Calculated properties

Compound & Symmetry & Method & Valence-band spin-splitting energy [meV] & Valence-band spin-splitting constant [eV Å] & CB spin splitting [meV] & Linear spin-splitting coefficient of the conduction band [eV Å] \\
\hline
Ag$_2$F$_8$SiSr & #10 & r2SCAN + SOC & 0.00 & 0.00 & 0.00 & 0.00 \\